Simulation summary

the orthorhombic TaSi₂C₃ (1 1 0) surface (Cmc2₁, no. 36) (4.9 Å film) was studied in DFT-r2SCAN, where its electronic DOS in a window of about ±0.2 eV centered on the Fermi energy equals 0.330 states/eV per atom. A film, in (101) orientation, of W₂Cr (about 12 Å thick ({310} on the underlying cubic axes), with Mo for the outermost W) was studied in optB88-vdW, where its electronic DOS in a window of about ±0.2 eV centered on the Fermi energy equals 0.783 states/eV per atom. Within DFT-r2SCAN, a film, in (010) orientation, of Ti₂GaGe₃ (about 11 Å thick (on the ordered crystal's own axes), with Zr for the outermost Ti) is found to have an electronic DOS in a window of about ±0.2 eV centered on the Fermi energy of 0.531 states/eV per atom. Within HISS, the (100) surface of HfPd4In3 (I4/mmm) (11.6 Å film) is found to have an electronic DOS in a window of about ±0.2 eV centered on the Fermi energy of 0.342 states/eV per atom. Within BLYP, the (0001) surface of PtCu3 (P63/mmc) (6.3 Å film) is found to have an electronic DOS in a window of about ±0.2 eV centered on the Fermi energy of 0.370 states/eV per atom. Within DFT-r2SCAN, Mg4La2AuAg (Amm2) is found to have an electronic DOS in a window of about ±0.2 eV centered on the Fermi energy of 0.601 states/eV per atom. Within DFT (LDA), the trigonal Ag₅Cu₄ (10-10) surface (P31m, no. 157) (16.5 Å film) is found to have an electronic DOS in a window of about ±0.2 eV centered on the Fermi energy of 0.286 states/eV per atom. Within optPBE-vdW, the (10-10) surface of Fe7Co2 (P-3m1) (13.7 Å film) is found to have an electronic DOS in a window of about ±0.2 eV centered on the Fermi energy of 0.778 states/eV per atom, a near-EF spin polarization of -3.73 % and a maximum spin magnetic moment on a single atom of 2.768 Bohr magnetons. Within DFT-r2SCAN, the (100) surface of RhCo5Ni2 (Pmmn) (4.0 Å film) is found to have an electronic DOS in a window of about ±0.2 eV centered on the Fermi energy of 0.829 states/eV per atom and a maximum spin magnetic moment on a single atom of 2.030 Bohr magnetons. Within DFT-PBEsol, the tetragonal NbV₄Mn₅ (1 0 1) surface (P4/mmm, no. 123) (5.6 Å film) is found to have an electronic DOS in a window of about ±0.2 eV centered on the Fermi energy of 1.000 states/eV per atom. An isolated sheet of monoclinic HfTaS₂Se₂ (Cm, no. 8) (2 layers) was studied in HSE06+D3(BJ), where its electronic DOS in a window of about ±0.2 eV centered on the Fermi energy equals 0.273 states/eV per atom. the monoclinic NiAuSn₄ (0 0 1) surface (P2₁/c, no. 14) (13.2 Å film) was studied in DFT-PBEsol (remark: doubtful), where its electronic DOS in a window of about ±0.2 eV centered on the Fermi energy equals 0.555 states/eV per atom. the tetragonal RhPtCu₄ (1 1 0) surface (P4/mmm, no. 123) (5.7 Å film) was studied in DFT-PBEsol, where its electronic DOS in a window of about ±0.2 eV centered on the Fermi energy equals 0.970 states/eV per atom. Within DFT (LDA), hexagonal Mg₃Y₃IrPt₂ (P-62m, no. 189) is found to have an electronic DOS in a window of about ±0.2 eV centered on the Fermi energy of 0.636 states/eV per atom. Within DFT-r2SCAN, the tetragonal ScAgAs₂ (1 0 1) surface (P4/nmm, no. 129) (10.7 Å film) is found to have an electronic DOS in a window of about ±0.2 eV centered on the Fermi energy of 0.321 states/eV per atom. Within DFT-r2SCAN, the tetragonal RuCoNiAl (1 0 0) surface (I-4m2, no. 119) (3.6 Å film) is found to have an electronic DOS in a window of about ±0.2 eV centered on the Fermi energy of 0.926 states/eV per atom, a near-EF spin polarization of -20.13 % and a maximum spin magnetic moment on a single atom of 1.840 Bohr magnetons.